Calculated properties

Calculations on ZnCd4S5 in I-4m2, #119 with PET-MAD-S 1.6 (machine-learned potential) yield a volume of 24 Å³ per atom. With SevenNet-0 (machine-learned potential), we obtain for W4TaTi in F-43m, #216 a volume of 17 Å³ per atom. With PET-OMAD-S (machine-learned potential), we obtain for Ge4Si7C in Pm a volume of 19 Å³ per atom. Calculations on Al4NiMoRu2 in P4mm, #99 with r²SCAN yield a volume of 13 Å³ per atom. With PBEsol, we obtain for Al4Ru6SiGe in C2/m, #12 (uniaxially strained by -1% along [100]) a volume of 13 Å³ per atom. Calculations on Pb5S2Se2Te in C2/m, #12 with PBEsol yield a volume of 28 Å³ per atom. With PET-OMAD-S (machine-learned potential), we obtain for Pt2CoPdNi4Si4 in Amm2 a volume of 12 Å³ per atom. With PBEsol, we obtain for Al3Ga4P2As5 in Imm2, #44 a volume of 22 Å³ per atom. With LAK, we obtain for CaIn2Bi in P4/mmm a volume of 30 Å³ per atom. Calculations on D022 Al3Ti with HSEsol yield a volume of 15 Å³ per atom. With N12, we obtain for Cu2AgPTe4 in I-42m, #121 a volume of 27 Å³ per atom. With PBEsol, we obtain for Au2SrGeS2Se2 in P2_12_12, #18 a volume of 25 Å³ per atom. With PET-OMat-S (machine-learned potential), we obtain for AlAg6Co in P4/mmm, #123 (remark: not the ground state) a volume of 17 Å³ per atom. Calculations on MnCo4Fe in P6/mmm, #191 with PET-OMat-S (machine-learned potential) yield a volume of 11 Å³ per atom. Calculations on In2Tl2SbTe3 in Imm2, #44 with PBEsol yield a volume of 30 Å³ per atom. Calculations on In4BiAs2Sb in P-4m2 with r²SCAN yield a volume of 33 Å³ per atom.